First-principles data

amorphous InGaZnO4 of low density (4.75 g/cm³), Ga atom (bonded to 4 O; 3.24 Å from the defect) at an O vacancy holding one H (charge +1; as H on metal; the missing O was bonded to 2 In, 1 Ga and 1 Zn; nearest metals Zn at 2.1 Å, Ga at 2.2 Å, In at 2.6 Å, In at 2.7 Å and Ga at 3.3 Å) | r²SCAN (remark: not checked against measurements; a learned potential made the glass; without the cell's charged background, about 0.2 eV higher per unit of positive charge; with the core hole its sign may differ) | initial-state Ga 1s binding-energy shift (relative to its element's mean in the defect-free film): -0.10 eV | initial-state Ga 1s binding-energy shift (relative to the same atom without the defect): 0.13 eV